According to r2SCAN, a two-dimensional crystal of In6Te3SeS2 has a mixing enthalpy ΔH_mix with respect to In2TeSe and In2TeS in the same 2D structure of -1.070 meV/atom.
According to r2SCAN, a sheet of In8Te4SeS3 (remark: doubtful: it includes the strain energy of another functional's geometry) has a mixing enthalpy ΔH_mix with respect to In2TeSe and In2TeS in the same 2D structure of -0.390 meV/atom.